First-principles data

formula, space group, method, remark, K_0 [GPa], observed
Cd3Hg3S2Se4, "P3m1, #156", PET-OMat-S (machine-learned potential), -, 45, -
Zr6C2PN, "R3, #146", PET-OMAD-S (machine-learned potential), -, 156, -
NaH3SeO5, "Cc, #9", r2SCAN, -, 27, -
InGaAlP3, "Imm2, #44", PET-OMat-S (machine-learned potential), -, 72, -
W3Mo2Si10, Fmmm, MACE-MPA-0 (machine-learned potential), -, 284, -
ordered PbSe0.5S0.5, "P4/mmm, #123", PET-OMat-S (machine-learned potential), -, 51, -
Ba2ScGaO4F2, "I4/mmm, #139", LDA, -, 146, -
Zr6CoAlGa, P-6, MACE-MPA-0 (machine-learned potential), -, 108, -
LiO4I, "I41/a, #88", PBEsol+D3, doubtful: it relaxed to a cell whose proportions differ from the given one's by over 8%, 42, -
ordered ZnSe0.6Te0.4, "Imm2, #44", Stillinger-Weber (force field), -, 76, -
In3Ga3As2P3Sb, Pm, PET-OMat-S (machine-learned potential), -, 55, -
LiCaMg2, "P4/mmm, #123", PET-MAD-S 1.6 (machine-learned potential), -, 24, -
Ti2WSi6, "C2/m, #12", PET-MAD-S 1.6 (machine-learned potential), -, 143, -
ordered K0.25Na0.75, "Fm-3m, #225", PBE, -, 7, -
ordered Mg0.5Zn0.5O, "P3m1, #156", SevenNet-l3i5 (machine-learned potential), -, 120, -
Ti3Co3Ge2Si, "P-6, #174", MACE-MPA-0 (machine-learned potential), -, 181, -
HgZnSSe, R3m, Stillinger-Weber (force field), -, 71, -
Ge5Si9, "Imm2, #44", SevenNet-l3i5 (machine-learned potential), -, 82, -
ordered ZnIn0.5Ga1.5Te4, "C2, #5", PET-MAD-S 1.6 (machine-learned potential), -, 31, -
ordered Mg1.5Zn1.5Al2N4, "C2, #5", PET-OMAD-S+D3(BJ) (machine-learned potential), -, 140, -
Ga2Al4AsP2Sb3, "Pm, #6", PBEsol, -, 64, -
GaP, -, PET-MAD-S 1.6+D3(BJ) (machine-learned potential), -, 81, bulk modulus = 88.7 GPa (zincblende)
AlGaS3, R3c, PET-OMAD-S (machine-learned potential), -, 96, -
rock-salt TaC, Fm-3m, PBEsol, -, 346, bulk modulus = 330 GPa
Se2SiO6, "P21/c, #14", LDA, -, 51, -
Sn3Ge4Si2C, Cm, GFN1-xTB (tight binding), -, 74, -
MnCdV2O7, C2, CHGNet 0.3.0 (machine-learned potential), not the ground state, 73, -
Hf3SeS5, "P31m, #157", PBE+D3(BJ), -, 38, -
ZnSiO3, "C2/m, #12", MACE-MPA-0 (machine-learned potential), -, 166, "ZnSiO3 (ilmenite): bulk modulus = 216 GPa (K' assumed 4, static compression XRD)"
FeAl2F9, "P-3m1, #164", PBE, -, 115, -
InGaAl4N6, "Cm, #8", PBEsol, -, 186, -
ordered PdGe0.5Si0.5, "Pmc21, #26", PET-MAD-S 1.6 (machine-learned potential), -, 133, -